DFT results

Crystal & Case & Functional & Remark & log10 of the bimolecular rate constant in cm³/(molecule·s) at 100 °C (high-pressure limit) & log10 of the bimolecular rate constant in cm³/(molecule·s) at 200 °C (high-pressure limit) & log10 of the bimolecular rate constant in cm³/(molecule·s) at 300 °C (high-pressure limit) & log10 of the bimolecular rate constant in cm³/(molecule·s) at 400 °C (high-pressure limit) \\
\hline
gas-phase reaction SiCl3F + HF → SiCl2F2 + HCl & - & transition-state theory with Eckart tunneling on PBE0-D3(BJ)//ωB97X-D3(BJ) & the same calculation in ωB97M-V missed its lab check on rates & -28.8 & -25.5 & -23.3 & -21.7 \\
gas-phase abstraction Ru(EtCp)(dmpd) + F → Ru(cyclo[C(CHCH3)CHCHCHCH])(dmpd) + HF & dmpd: 2,4-dimethylpentadienyl & transition-state theory with Eckart tunneling on ωB97M-V//ωB97X-D3(BJ) & not checked against measurements; in ωB97M-V at 300 °C it's limited by collisions, so only an upper bound; overstated, as the saddle lies below the reactants & -9.3 & -9.2 & -9.2 & -9.2 \\
the gas-phase protolysis Al(CH3CH(CH3)O)(CH3)2 + CH3CH2OH → Al(CH3CH(CH3)O)(CH3CH2O)(CH3) + CH4 & - & transition-state theory with Eckart tunneling on r²SCAN-D4//ωB97X-D3(BJ) & the same calculation in ωB97M-V missed its lab check on rates; overstated, as the saddle lies below the reactants & -11.7 & -12.6 & -13.2 & -13.6 \\
Ga(CH3)3 + HN(CH3)2 → Ga(N(CH3)2)(CH3)2 + CH4 (protonolysis, gas phase) & - & transition-state theory with Eckart tunneling on ωB97M-V//ωB97X-D3(BJ) & this method missed its lab check on rates & -22.3 & -20.8 & -19.7 & -18.9 \\